Calculated properties

When La2ZnGa in #123 is calculated with r²SCAN, the per-atom electron population of the occupied Ga(4s) states is 1.2, the occupied Ga 4s band center relative to the Fermi level is -5.79 eV, the per-atom electron population of the occupied Ga(4p) states is 2.1 and the occupied Ga 4p band center relative to the Fermi level is -1.29 eV.
When C11H11CdN3O8 in #2 is calculated with r2SCAN+rVV10, the per-atom electron population of the occupied N(2p) states is 3.0, the band center ε_2p − E_VBM of occupied N states is -5.57 eV, the per-atom electron population of the occupied H(1s) states is 0.5 and the band center ε_1s − E_VBM of occupied H states is -6.61 eV.
We ran r²SCAN on KAtO3 in R3m and found that its E_f is -1.0 eV atom⁻¹.
We ran r²SCAN on KSnF3 in #2 and found that its hydrostatic pressure coefficient of the energy gap is -197 meV/GPa, its computed slope of Eg versus the natural logarithm of volume is 3.65 eV, its computed dE_g^dir/d ln V is 3.40 eV and its bulk modulus of elasticity is 18.5 GPa.
When SrAc2HfO6 in #146 is calculated with r²SCAN, the valence-band hole effective mass within the ab plane is 2.6 mₑ and the hole effective mass along [001] is 11 mₑ.
We ran r2SCAN+U on KVHBP2O9 in P-1 and found that its E_f is -2.5 eV atom⁻¹.
When Sn4SbTe5 in #87 is calculated with r2SCAN+rVV10, the optical dielectric constant (real part, 633 nm) is -29 and the ε″(633 nm) is 34.
When Pd2TeSe3 in #12 is calculated with r2SCAN+rVV10, the minimum palladium–selenium bond distance d_min is 2.53 Å and the minimum palladium–tellurium bond distance d_min is 2.65 Å.